Within r²SCAN, Sr3CdIn6O12Te (R3m, #160) is found to have a me* of 0.36 mₑ.